{"compound": "RbKPaO4", "space_group": "I4mm", "method": "HSE06", "magnitude of the largest O magnetic moment within atomic spheres [Bohr magnetons]": 0.33, "magnitude of the largest Pa magnetic moment within atomic spheres [Bohr magnetons]": 0.13}